We ran PBEsol on NaN<sub>3</sub> [R-3m, no. 166] and found that its m<sub>e</sub>* is 1.47 m₀.